Simulation summary

Formula; Symmetry; System; Theory; ΔHf [eV per atom]; lab value
AcRh2Ga2; P4/nmm; -; DFT-r2SCAN; -0.85; -
Ba₃ZrNb₂O₉; P3̄m1, no. 164; -; DFT-HSE06; -3.06; -
Ba17CdCr12S36; P1; -; DFT-r2SCAN; -1.73; -
LuSc₁₆In₁₅O₄₈; R3, no. 146; -; r²SCANh; -2.90; -
Bi₂In₂Te₅; P3̄m1, no. 164; -; r²SCAN+rVV10; -0.27; -
gadolinium hafnate; Fd3̄m, no. 227; -; r²SCAN+rVV10; -3.86; -
Co2CuGe2; Pnma; -; DFT-r2SCAN; 0.04; -
ZrPdGe; Pnma, no. 62; -; DFT-r2SCAN; -0.95; -
NaZn₁₂; I4/mmm, no. 139; -; DFT-r2SCAN; -0.03; -
SrCaZn; Pnma; -; DFT-r2SCAN; -0.15; -
LiBO2; I-42d; -; DFT-HSE06; -2.49; LiBO2 (P21/c): formation enthalpy = -1032.2 kJ/mol, or -2.6745 eV/atom (298.15 K)
CsAlSe2; C2/c; -; r²SCAN+rVV10; -1.39; -
Tl₈ZnSn₇P₈S₃₂; P1, no. 1; -; HSEsol; -0.45; -
Mg5Te4Se; P3m1; -; r²SCAN+rVV10; -1.10; -
Ta4N5; I4/m; -; DFT (LDA); -1.48; -
ErCo₂Si₂; I4/mmm, no. 139; -; DFT-r2SCAN; -0.78; -
Cu₂SnSeS₂; Imm2, no. 44; -; DFT-PBEsol; -0.33; -
barium zirconium borate; R3̄, no. 148; -; DFT-r2SCAN; -3.18; -
Sc₃InO₂; Pmmn, no. 59; -; r²SCAN+rVV10; -2.33; -
Sc₃₂N₃₁; Pm3̄m, no. 221; without spin polarization; DFT-r2SCAN; -2.15; -
PrCrTeO6; P-31c; -; r²SCAN+rVV10; -2.36; -
La₄Sb₂Te; I4̄2d, no. 122; -; r²SCAN+rVV10; -1.42; -
potassium hexacyanoplatinate(IV); P3̄1m, no. 162; -; r²SCAN+rVV10; 0.00; -
HfZr₂Fe₉; P3m1, no. 156; -; DFT-r2SCAN; -0.15; -
AgSn₁₁O₂₄; P2/m, no. 10; -; DFT-r2SCAN; -1.67; -
Sc₂Co₂Al; Immm, no. 71; -; DFT-r2SCAN; -0.37; -
Sc₁₆Cu₃₂Ga₁₅Si; Im3̄m, no. 229; -; DFT-r2SCAN; -0.40; -
Li3BiTe3; R-3; -; r²SCAN+rVV10; -0.78; -
lanthanum cobalt oxyphosphide; P4/nmm, no. 129; -; DFT-r2SCAN; -2.09; -
Zr₅Hg₃; P4/mmm, no. 123; -; DFT-r2SCAN; -0.21; -
Fe2Sn13; P-1; -; DFT-r2SCAN; 0.20; -
Y₁₆RuW₇O₄₈; P1, no. 1; -; DFT-r2SCAN; -3.21; -